Simulation summary

amorphous indium gallium zinc oxide with an atomic ratio of In:Ga:Zn = 2:1:1, Zn atom (neighbours O at 1.91, 2.02, 2.02 and 2.08 Å; nearest metal In at 3.10 Å; 2.41 Å from the defect) at interstitial H (charge +1; as a hydroxyl; nearest metals Zn at 2.4 Å, In at 2.6 Å, Zn at 2.6 Å, Ga at 2.7 Å and In at 2.8 Å); r²SCAN (remark: not checked against measurements; a learned potential made the glass; includes a lasting rearrangement of the glass; without the cell's charged background, about 0.2 eV higher per unit of positive charge; with the core hole its sign may differ); initial-state Zn 1s binding-energy shift (relative to its element's mean in the defect-free film) 0.36 eV; initial-state Zn 1s binding-energy shift (relative to the same atom without the defect) -0.48 eV
pristine am-InGaZnO4 surface, surface In atom (bonded to 4 O, and to F of the adsorbate; 1.0 Å below the adsorbate-free surface's top heavy atom) beside intact adsorbed XeF2, coverage 0.86 per nm²; r2SCAN on r2SCAN+rVV10 geometries (remark: one small patch, and a learned potential made the glass; at best metastable, as a reacted form is lower); Bader charge of In (ground state) 1.86 e; Bader charge of In (with the core hole, counting its charge) 2.31 e
CH3C(C)CO* on Ru(0001); r2SCAN+rVV10//rev-vdW-DF2 (remark: the same calculation in rev-vdW-DF2 missed its lab check); formation energy (against CH4(g), H2O(g) and H2(g)) 3.83 eV
the reaction CH2CN* + O* → CHCN* + OH* on Mo(110); rev-vdW-DF2 (remark: this method missed its lab check); activation barrier from the separately adsorbed reactants 1.66 eV
one He atom on free-standing graphene with a ten-atom hole (two fused rings) whose 8 rim atoms each carry one H, in its physisorption well; r2SCAN+rVV10; distance from the sheet's mid-plane 1.98 Å; lateral distance from the defect's centre 0.05 Å; Bader charge of He 0.00 e; shortest distance from the guest He to the sheet's H 2.90 Å; shortest distance from the guest He to the sheet's C 3.67 Å; largest displacement of an atom of the sheet 0.04 Å
protolysis reaction AlF3(g) + CH3CH(CH3)OH(g) → Al(CH3CH(CH3)O)F2(g) + HF(g); collision-limit rate theory on ωB97M-V//ωB97X-D3(BJ) (remark: this method missed its lab check on rates; no saddle was found, and the real rate may be far lower; the pair may be trapped as a complex); log10 of an upper bound on the reaction probability per collision (100 °C, high-pressure limit) -6.3; log10 of an upper bound on the reaction probability per collision (200 °C, high-pressure limit) -5.2; log10 of an upper bound on the reaction probability per collision (300 °C, high-pressure limit) -4.6; log10 of an upper bound on the reaction probability per collision (400 °C, high-pressure limit) -4.1
an isolated pair of neutral Ag and Pt atoms, lowest electronic state found, positive if the Pt end is positive; scalar-relativistic r2SCAN; dipole moment (0.9 Å apart) 0.64 D; dipole moment (1 Å apart) 1.92 D; dipole moment (1.1 Å apart) -0.86 D; dipole moment (1.2 Å apart) 0.94 D; dipole moment (1.3 Å apart) 1.06 D; dipole moment (1.4 Å apart) 0.60 D
amorphous Si3N4 with 4.3×10¹⁴ cm⁻² NH2 and 4.3×10¹⁴ cm⁻² NH, reaction N-H* + HfCp(NMe2)3 → N-Hf(C5H5)(NMe2)2* + HNMe2 (HfCp(NMe2)3 = (cyclopentadienyl)tris(dimethylamido)hafnium) at a full inhibitor layer of butylamine (bound by BuNH2 → C4H11N*; 1.7 per nm²), less one molecule per cell,, 1.16 nm² cell, gas at 10 Pa; transition-state theory on rev-vdW-DF2//r2SCAN+rVV10 (remark: not checked against measurements; its edge-sharing tetrahedra may be unusually reactive; one patch of a glass that a learned potential made; the slab has a lower form; with estimated vibrations); log10 of the rate constant of the reaction from the adsorbed state in s⁻¹ (250 °C) 0.9
Si(111) surface whose outermost atoms are each bonded to one terminal H, ordered monolayer of the alkene C6H12 (Si-H* + R-CH=CH2 → Si-CH2CH2R*, R = butyl), 3.91 molecules per nm², 2 per cell; r2SCAN+rVV10 on rev-vdW-DF2 geometries (remark: not checked against measurements); reaction energy per molecule (from the uncoated surface and the gas, negative if favourable) -1.74 eV
W_In with added H near the a-HfO2/a-In3GaZn2O8 interface, 3.0 Å into the amorphous In3GaZn2O8 from interface 1; HSE (remark: one site in one model; the passivant doesn't stay bonded at the defect; not checked against measurements); passivation reaction energy (negative if exothermic) exchanging atoms with H2 molecules (Fermi level at mid-gap of amorphous In3GaZn2O8) -1.43 eV
amorphous In-Ga-Zn oxide (In:Ga:Zn = 5:1:6), hydroxyl's O at interstitial H (charge +1); r2SCAN ΔSCF (remark: a learned potential made the glass; without the cell's charged background, about 0.2 eV higher per unit of positive charge; some sites include a lasting rearrangement of the glass); core-level O 1s binding-energy shift (relative to its element's mean in the defect-free film, mean over 16 sites) 1.58 eV; core-level O 1s binding-energy shift (relative to its element's mean in the defect-free film, lowest of 16 sites) 1.15 eV; core-level O 1s binding-energy shift (relative to its element's mean in the defect-free film, highest of 16 sites) 2.09 eV; core-level O 1s binding-energy shift (relative to its element's mean in the defect-free film, mean over the 8 sites where it's bonded to 2 In and 1 Zn) 1.57 eV; core-level O 1s binding-energy shift (relative to its element's mean in the defect-free film, mean over the 5 sites where it's bonded to 1 In and 2 Zn) 1.41 eV
α-cristobalite SiO2(101) with 4.9 single silanols per nm², in which 2.5 OH per nm² have been replaced by Cl, 1.63 nm² cell; r2SCAN+rVV10; mean Bader charge before the modification (surface Si bonded to 1 Cl of the added atoms) 3.35 e; mean Bader charge after the modification (surface Si bonded to 1 Cl of the added atoms) 3.30 e; mean length of the intact back bonds to O before the modification (surface Si bonded to 1 Cl of the added atoms) 1.618 Å; mean length of the intact back bonds to O after the modification (surface Si bonded to 1 Cl of the added atoms) 1.611 Å